According to rev-vdW-DF2, CH₂CNC* on O-precovered Ru(0001), 9.8 O nm⁻² (supercell area of 1.02 nm²) has a q_Bader(ads) of -0.61 e, an adsorbate-induced work function change of -0.40 eV and a highest unscaled harmonic adsorbate frequency ω_max of 3096 cm^-1. According to r2SCAN+rVV10, SiHCl₃ over Ir(111) partly covered by a (2×2) O adlayer of one-quarter monolayer in fcc threefold hollows (adsorbed without dissociation, 0.98/nm²) (remark: partly dissociated, with a bond stretched by over 18%; at best metastable, as a reacted form is lower in r2SCAN+rVV10) has a total Bader charge summed over the adsorbate atoms, net of nuclear charge of 0.30 e and a work function shift upon adsorption of 0.12 eV. According to r2SCAN+rVV10, Ru(EtCp)2 adsorbed on amorphous Al2O3 with 7.2 OH per nm² (coverage 0.45 per nm², intact) (remark: one small patch, and a learned potential made the glass; the surface is metastable, as it has a lower form) has a total Bader charge summed over the adsorbate atoms, net of nuclear charge of 0.04 e and a vacuum-level change caused by the adsorbate of -0.17 eV. According to r2SCAN+rVV10, octafluorocyclobutane adsorbed on amorphous HfO2 with 6.7 OH per nm² (coverage 0.84 per nm², intact) (remark: one small patch, and a learned potential made the glass) has a total Bader charge summed over the adsorbate atoms, net of nuclear charge of -0.05 e and a vacuum-level change caused by the adsorbate of -0.10 eV. At the rev-vdW-DF2 level, CCC(C)O adsorbed on Mo(110) shows a q_Bader(ads) of -2.64 e, a ΔΦ upon adsorption (1 adsorbate per 1.12 nm²) of 0.18 eV and a highest unscaled harmonic adsorbate frequency ω_max of 1229 cm^-1. At the rev-vdW-DF2 level, RhCp(CO)2 adsorbed on Rh(111) precovered with 5.7 NH per nm² (supercell area of 1.57 nm²) shows a q_Bader(ads) of -0.38 e, an adsorbate-induced work function change of 0.08 eV and a highest unscaled harmonic adsorbate frequency ω_max of 3156 cm^-1. At the r2SCAN+rVV10 level, imidazole adsorbed on dried amorphous SiO2, with strained, exposed Si and 1.4 free OH per nm² (adsorbed without dissociation, 0.69/nm²) (remark: one small patch, and a learned potential made the glass; the surface is metastable, as it has a lower form) shows a total Bader charge summed over the adsorbate atoms, net of nuclear charge of 0.07 e and a vacuum-level change caused by the adsorbate of -1.58 eV. At the r2SCAN+rVV10 level, NH adsorbed on the clean Cu(111) surface (adsorbed without dissociation, 1.14/nm²) shows a total Bader charge summed over the adsorbate atoms, net of nuclear charge of -0.79 e, a work function shift upon adsorption of -0.25 eV and a magnitude of the net Hirshfeld spin moment on the adsorbate of 0.00 μ_B.